Simulation summary

| compound | symmetry | case | functional | remark | result | experiment |
|---|---|---|---|---|---|---|
| WNbS2Se2 | - | v_W^{×} in a sheet, supercell of 36 atoms | PBEsol | - | thickness d from the bottommost to the topmost atom 3.523 angstrom; mean radial displacement of the defect's first coordination shell (positive outward) 0.005 angstrom; maximum host-atom displacement 0.275 angstrom | - |
| gallium(III) antimonide | - | (10-10) film, t ≈ 11 Å, outermost Sb atoms replaced with As | PBEsol | - | CBM depth below vacuum 4.24 eV | - |
| cadmium metal (111) | Fm-3m | 22.7 Å thin film | PW91 | doubtful: it includes the strain energy of another functional's geometry | γ_surf 0.25 J/m^2 | Cd (phase not stated): mean surface energy 0.67 J/m² (573 K) |
| γ-Zn11Ir2 | - | Zn_Ir^{×}, supercell of 26 atoms | PBE | doubtful | D(E) averaged from about 0.4 eV below to about 0.4 eV above E_F 0.153 states/eV per atom | - |
| Ge3C | R3m | - | r2SCAN | - | a-axis lattice constant 3.628 angstrom; unit-cell edge length c 18.15 angstrom | - |
| diamond (carbon) | - | (110) surface plane, H-terminated 3.8 Å slab | PBE | - | surface energy γ relative to the bulk crystal and gas-phase H2 -0.811 J/m^2 | - |
| monteponite (cadmium(II) oxide) | - | N_O, 1 in every 16 substituted | PBE+D3 | - | total spin moment m_s of the cell 0.902 μB; maximum local spin moment 0.402 μB | - |
| Li2NaKTe2 (110) | Pmma | 9.3 Å thin film | PBE | - | CBM depth below vacuum 2.28 eV | - |
| AlIn2As3 | I-4m2 | - | revTPSS | - | computed largest energy gap near the Fermi level 0.496 eV; computed electronic gap between occupied and empty levels 0.496 eV | - |
| LuYCl6 | C2 | - | LDA | doubtful: it includes the strain energy of another functional's geometry | heat of formation -2.46 eV atom⁻¹ | - |
| GeSiO4 (010) | Cmmm | 6.2 Å thin film | PBE | - | γ_surf 0.69 J/m^2 | - |
| Zn2BaAs2 (010) | Pnma | 4.2 Å thin film | LDA | - | γ_surf 0.75 J/m^2 | - |
| Mg6SiGe2 | Immm | - | PET-OMat-S (machine-learned potential) | - | Voigt–Reuss–Hill shear modulus 41.18 GPa; VRH Young's modulus 99.62 GPa; Poisson's ratio ν_H in the Hill approximation 0.209; polycrystalline longitudinal sound velocity 6.437 km/s; polycrystalline transverse sound velocity 3.902 km/s; θ_D from the mean sound velocity 459.8 K | - |
| AlNiY | P31m | Cu_Ni (9-fold site), 1 in every 9 substituted | SevenNet-l3i5 (machine-learned potential) | - | energy of substitution 0.43 eV | - |
| PdTiSi2 (010) | P21/m | 3.5 Å thin film | PBE | - | average nearest-neighbor distance 2.459 angstrom; slab thickness between the outermost nuclei 2.189 angstrom; minimum atomic pair distance r_min 2.325 angstrom | - |
| SiGe | P-6m2 | - | r2SCAN | - | a-axis lattice constant 3.907 angstrom; unit-cell edge length c 6.454 angstrom; density 3.921 g/cm³; average nearest-neighbor distance 2.382 angstrom; average bond length from Ge to its 4 closest atoms 2.414 angstrom | - |
| Li4AuCuSb2 | R3m | (11-20) surface, 4.5 Å film | PBEsol | - | γ_surf 0.54 J/m^2 | - |
| In3La | R-3m | - | PBE | - | cell volume per atom 27.6 Å^3/atom | - |
| MgPbSSe | R3m | - | PET-OMat-S (machine-learned potential) | - | C44 35.25 GPa; Poisson's ratio ν_H in the Hill approximation 0.276; polycrystalline longitudinal sound velocity 3.984 km/s; polycrystalline transverse sound velocity 2.218 km/s; θ_D from the mean sound velocity 255.5 K | - |
| rhombohedral LaOF | R-3m | (0001) surface, 13.4 Å film | PBEsol | - | computed lowest direct band-gap energy E_dir 4.017 eV | - |
| platinum | - | v_Pt^{×}, vs. pure elements, 27 atoms/cell | PW91 | doubtful: it includes the strain energy of another functional's geometry | defect formation enthalpy ΔH_f 0.71 eV | Pt (fcc, Fm-3m): vacancy formation energy 1.49 eV (monovacancy, from mono- and divacancy analysis of self-diffusion) |
| yttrium(III) chloride | C2/m | sheet, 2L | r2SCAN+D3(BJ) | - | average nearest-neighbor distance 2.641 angstrom; thickness d from the bottommost to the topmost atom 8.963 angstrom; average layer-to-layer distance 5.987 angstrom | - |
| AlIn3O6 | R3 | neutral In vacancy (site 3 of 3), 40-atom cell | PBE | - | total spin moment m_s of the cell 2.998 μB; maximum local spin moment 0.399 μB | - |
| stannite Cu2MnSnS4 | I-42m | Br substituting for S, 25% Br | PBE | - | D(E) averaged from about 0.4 eV below to about 0.4 eV above E_F 0.286 states/eV per atom; spin polarization near E_F 43.44 %; total spin moment m_s of the cell 4.106 μB; maximum local spin moment 3.764 μB | - |
| GaInSe2 | Cm | - | PBE+D3(BJ) | - | a-axis lattice constant 16.41 angstrom; lattice constant b 3.887 angstrom; unit-cell edge length c 6.758 angstrom; density 5.327 g/cm³; average nearest-neighbor distance 2.514 angstrom; β (conventional cell) 97.91 deg | - |
| ZnO | F-43m | - | PBE | - | a-axis lattice constant 4.619 angstrom; density 5.486 g/cm³; average nearest-neighbor distance 2.000 angstrom; minimum atomic pair distance r_min 2.000 angstrom | a = 4.47 Å (zinc-blende); ZnO (phase not stated): density 5606 kg/m³ (hexagonal) |
| MoB2 | P63/mmc | C substituting for B (site 2 of 3), 3.12% C | PBEsol | - | D(E) averaged from about 0.4 eV below to about 0.4 eV above E_F 0.300 states/eV per atom | - |
| chalcopyrite SnBeAs2 (110) | - | 15.8 Å thin film | r2SCAN | - | γ_surf 0.85 J/m^2 | - |
| HfZr3O8 | Immm | (001) surface, 3.5 Å film | PBE | - | computed E_gap 0.00 eV | - |
| niobium mononitride (110) | I41md | 7.2 Å thin film | PBE | doubtful: the gap is so narrow that the bands may be crossed or inverted | computed lowest direct band-gap energy E_dir 0.157 eV | - |
| Sn4GeSi3 | Pmm2 | - | PBE0 | - | computed largest energy gap near the Fermi level 0.646 eV; computed electronic gap between occupied and empty levels 0.646 eV | - |
| zinc-blende InP | F-43m | - | LDA | - | computed E_gap 0.59 eV | band gap 1.35 eV (sphalerite, at Γ) |